First-principles data

the study of doping limits (r2SCAN+rVV10, against HSE06's band edges) run on BaCu2SnSe4 (Ama2) finished: n-type doping limit below the conduction-band bottom = 0.507 eV, p-type doping limit above the valence-band top = 0.20 eV
the study of doping limits (r2SCAN+rVV10, against HSE06's band edges) run on Cs2Te3 (Cmc21, No. 36) finished: n-type doping limit below the conduction-band bottom = -0.41 eV, p-type doping limit above the valence-band top = 0.01 eV
the study of doping limits (r2SCAN+rVV10, against HSE06's band edges) run on Pt2NaSe3 (P63mc, No. 186) finished: n-type doping limit below the conduction-band bottom = 0.06 eV, p-type doping limit above the valence-band top = 0.43 eV
the study of doping limits (r2SCAN, against HSE06's band edges) run on InNaSe2 (R-3m, No. 166) finished: n-type doping limit below the conduction-band bottom = -0.09 eV, p-type doping limit above the valence-band top = 0.33 eV, higher doping limit = 0.33 eV
the study of doping limits (r2SCAN+rVV10, against HSE06's band edges) run on HgCd3Te4 (P-43m) finished: n-type doping limit below the conduction-band bottom = -0.129 eV, p-type doping limit above the valence-band top = -0.15 eV
the study of doping limits (r2SCAN+rVV10, against HSE06's band edges) run on AgIn2AsTe2 (I-4m2) finished: n-type doping limit below the conduction-band bottom = -0.147 eV, p-type doping limit above the valence-band top = 0.02 eV
the study of doping limits (r2SCAN, against HSE06's band edges) run on GaScO3 (R-3, No. 148) finished: n-type doping limit below the conduction-band bottom = 1.71 eV, p-type doping limit above the valence-band top = 1.37 eV
the study of doping limits (r2SCAN, against HSE06's band edges) run on Zn8Se7S (F-43m) finished: n-type doping limit below the conduction-band bottom = -0.12 eV, p-type doping limit above the valence-band top = -0.45 eV, lower doping limit = -0.45 eV
the study of doping limits (r2SCAN, against HSE06's band edges) run on double perovskite TiMgLa2O6 finished: n-type doping limit below the conduction-band bottom = 0.31 eV, p-type doping limit above the valence-band top = 1.58 eV
the study of doping limits (r2SCAN+rVV10, against HSE06's band edges) run on Zn2CdTe3 (Cc, No. 9) finished: n-type doping limit below the conduction-band bottom = 0.235 eV, p-type doping limit above the valence-band top = -0.49 eV
the study of doping limits (r2SCAN, against HSE06's band edges) run on In3Hg2Ag3Te8 (P-4, No. 81) finished: n-type doping limit below the conduction-band bottom = -0.15 eV, p-type doping limit above the valence-band top = 0.14 eV
the study of doping limits (r2SCAN+rVV10, against HSE06's band edges) run on CuTmS2 (Pnma, No. 62) finished: n-type doping limit below the conduction-band bottom = 1.29 eV, p-type doping limit above the valence-band top = 0.31 eV
the study of doping limits (r2SCAN+rVV10, against HSE06's band edges) run on MgSb4Te7 (P-3m1, No. 164) finished: n-type doping limit below the conduction-band bottom = 0.491 eV, p-type doping limit above the valence-band top = 0.09 eV
the study of doping limits (r2SCAN, against HSE06's band edges) run on SnCdP2 chalcopyrite finished: n-type doping limit below the conduction-band bottom = -0.38 eV, p-type doping limit above the valence-band top = 0.15 eV, lower doping limit = -0.38 eV
the study of doping limits (r2SCAN, against HSE06's band edges) run on RhLa3O6 (R-3, No. 148) finished: n-type doping limit below the conduction-band bottom = 1.732 eV, p-type doping limit above the valence-band top = 0.03 eV
the study of doping limits (r2SCAN, against HSE06's band edges) run on BeMg3Te4 (P-43m, No. 215) finished: n-type doping limit below the conduction-band bottom = 0.88 eV, p-type doping limit above the valence-band top = 0.00 eV
the study of doping limits (r2SCAN+rVV10, against HSE06's band edges) run on CdSb2Se4 (C2/m, No. 12) finished: n-type doping limit below the conduction-band bottom = 0.38 eV, p-type doping limit above the valence-band top = 0.23 eV
the study of doping limits (r2SCAN, against HSE06's band edges) run on Ba3As2O8 (R-3m, No. 166) finished: n-type doping limit below the conduction-band bottom = 1.46 eV, p-type doping limit above the valence-band top = 1.38 eV
the study of doping limits (r2SCAN, against HSE06's band edges) run on Ga3CuAs2Te2 (P-4m2, No. 115) finished: n-type doping limit below the conduction-band bottom = 0.25 eV, p-type doping limit above the valence-band top = -0.38 eV, higher doping limit = 0.25 eV
the study of doping limits (r2SCAN+rVV10, against HSE06's band edges) run on Mg2ZnS3 (Cc) finished: n-type doping limit below the conduction-band bottom = 0.19 eV, p-type doping limit above the valence-band top = 0.26 eV
the study of doping limits (r2SCAN, against HSE06's band edges) run on ScB3O6 (C2, No. 5) finished: n-type doping limit below the conduction-band bottom = 0.56 eV, p-type doping limit above the valence-band top = 0.76 eV
the study of doping limits (r2SCAN+rVV10, against HSE06's band edges) run on PrH2I (R-3m, No. 166) finished: n-type doping limit below the conduction-band bottom = -0.23 eV, p-type doping limit above the valence-band top = 0.84 eV, lower doping limit = -0.23 eV
the study of doping limits (r2SCAN+rVV10, against HSE06's band edges) run on SnCdCu2Te2S2 (Fmm2, No. 42) finished: n-type doping limit below the conduction-band bottom = 0.16 eV, p-type doping limit above the valence-band top = -0.11 eV, higher doping limit = 0.16 eV
the study of doping limits (r2SCAN+rVV10, against HSE06's band edges) run on InSiTe3 (P-31m, No. 162) finished: n-type doping limit below the conduction-band bottom = -0.42 eV, p-type doping limit above the valence-band top = -0.06 eV
the study of doping limits (r2SCAN+rVV10, against HSE06's band edges) run on ZnMgTeSe (R3m, No. 160) finished: n-type doping limit below the conduction-band bottom = 0.274 eV, p-type doping limit above the valence-band top = -0.37 eV
the study of doping limits (r2SCAN, against HSE06's band edges) run on GaInS3 (P61, No. 169) finished: n-type doping limit below the conduction-band bottom = 0.01 eV, p-type doping limit above the valence-band top = 0.84 eV, lower doping limit = 0.01 eV
the study of doping limits (r2SCAN, against HSE06's band edges) run on BeZn3Te4 (P-43m, No. 215) finished: n-type doping limit below the conduction-band bottom = 0.98 eV, p-type doping limit above the valence-band top = -0.64 eV
the study of doping limits (r2SCAN, against HSE06's band edges) run on ordered Ga0.25Al0.75N (Pm, No. 6) finished: n-type doping limit below the conduction-band bottom = -0.06 eV, p-type doping limit above the valence-band top = 0.24 eV
the study of doping limits (r2SCAN+rVV10, against HSE06's band edges) run on As4Te3S3 (Cm) finished: n-type doping limit below the conduction-band bottom = 0.67 eV, p-type doping limit above the valence-band top = 0.21 eV, lower doping limit = 0.21 eV
the study of doping limits (r2SCAN+rVV10, against HSE06's band edges) run on CuP10 (P-1, No. 2) finished: n-type doping limit below the conduction-band bottom = 0.35 eV, p-type doping limit above the valence-band top = 0.38 eV
the study of doping limits (r2SCAN, against HSE06's band edges) run on Ca2NCl (R-3m) finished: n-type doping limit below the conduction-band bottom = -0.22 eV, p-type doping limit above the valence-band top = 0.82 eV
the study of doping limits (r2SCAN+rVV10, against HSE06's band edges) run on beta-Li3Sb finished: n-type doping limit below the conduction-band bottom = 0.04 eV, p-type doping limit above the valence-band top = -0.89 eV